Simulation summary

At the r2SCAN level, the (100) surface of Sr2NbO4 (strontium niobium oxide) (I4/mmm) (d_slab = 8.0 Å) shows a surface energy σ of 1.04 J/m2. According to PET-OMat-S (machine-learned potential), the (010) surface of CsPdBr3 (C2/m) (16.1 Å film) has a surface energy σ of 0.03 J/m2. According to WC, the (110) surface of Ag3Zn2F8 (C2/m) (11.1 Å film) (remark: doubtful: it includes the strain energy of another functional's geometry) has a surface energy σ of 0.29 J/m2. At the r²SCAN+SOC level, the (110) surface of Cs2TcBr6 (cesium technetium bromide) (Fm-3m) (d_slab = 14.8 Å) (remark: doubtful: it includes the strain energy of another functional's geometry) shows a surface energy σ of 0.12 J/m2. At the optB86b-vdW level, the (110) surface of SrRh2SiGe (P4/nmm) (d_slab = 8.5 Å) (remark: doubtful: it includes the strain energy of another functional's geometry) shows a surface energy σ of 1.29 J/m2. According to r2SCAN, the (010) surface of Mg2NiGa3 intermetallic (Cmcm) (d_slab = 8.5 Å) has a surface energy σ of 1.18 J/m2. At the PBEsol level, the (001) surface of ordered Ga0.5Al0.5Cl2 (P2_1/c) (d_slab = 4.7 Å) shows a surface energy σ of 0.03 J/m2. According to r2SCAN, the (100) surface of SrCl4 (strontium chloride) (P-1) (d_slab = 20.3 Å) has a surface energy σ of 0.19 J/m2. According to MACE-MPA-0 (machine-learned potential), the (110) surface of ScHfZnIn intermetallic (P4mm) (d_slab = 6.7 Å) has a surface energy σ of 1.27 J/m2. At the vdW-DF2 level, the (001) surface of CeAgSi2 (Cmcm) (8.3 Å film) (remark: doubtful: it includes the strain energy of another functional's geometry) shows a surface energy σ of 0.86 J/m2. At the r2SCAN level, the (0001) surface of La2Pd6B (lanthanum palladium boride) (P-3m1) (d_slab = 10.6 Å) shows a surface energy σ of 0.87 J/m2. According to mBEEF, the (11-20) surface of CsAcS2 (R3m) (4.4 Å film) (remark: doubtful: it includes the strain energy of another functional's geometry) has a surface energy σ of 0.44 J/m2. According to PET-MAD-S 1.6+D3(BJ) (machine-learned potential), the (010) surface of Mg3S2Se (Cc) (d_slab = 6.1 Å) has a surface energy σ of 0.77 J/m2. According to HSE06, the (10-11) surface of Ba3Sr2In4 intermetallic (P-3m1) (d_slab = 13.8 Å) (remark: doubtful: it includes the strain energy of another functional's geometry) has a surface energy σ of 0.48 J/m2. At the HSE06 level, the (101) surface of Nb2Ir2In intermetallic (P4/mbm) (d_slab = 9.6 Å) (remark: doubtful: it includes the strain energy of another functional's geometry) shows a surface energy σ of 2.32 J/m2. At the r2SCAN level, the (11-20) surface of Y2PTe (P6_3/mmc) (d_slab = 10.1 Å) shows a surface energy σ of 1.15 J/m2. At the PBEsol level, the (110) surface of Sr2OTe (Cmcm) (d_slab = 12.2 Å) shows a surface energy σ of 0.68 J/m2. According to r2SCAN, the (100) surface of Ru2CoAl3 (P4/nmm) (6.2 Å film) (remark: doubtful: it includes the strain energy of another functional's geometry) has a surface energy σ of 2.41 J/m2. According to r²SCAN+D3(BJ)-ATM+SOC, the (11-20) surface of Ba2AuCuAs2 (barium gold copper arsenide) (P-6m2) (d_slab = 8.8 Å) (remark: doubtful: it includes the strain energy of another functional's geometry) has a surface energy σ of 0.81 J/m2. According to r²SCAN+rVV10, the (11-20) surface of HfAuIn intermetallic (P-6m2) (d_slab = 4.7 Å) has a surface energy σ of 1.36 J/m2. According to PBEsol, the (110) surface of YTaO4 (I41md) (9.8 Å film) has a surface energy σ of 0.91 J/m2. At the SevenNet-l3i5 (machine-learned potential) level, the (010) surface of SrCuBiS3 (P21/m) (7.9 Å film) shows a surface energy σ of 0.43 J/m2. According to PBEsol, the (010) surface of Ir2Rh3 (P21/m) (7.6 Å film) has a surface energy σ of 3.11 J/m2. According to LDA, the (010) surface of Sc6Ir5Pt intermetallic (Cmmm) (d_slab = 6.6 Å) (remark: doubtful: it includes the strain energy of another functional's geometry) has a surface energy σ of 2.40 J/m2.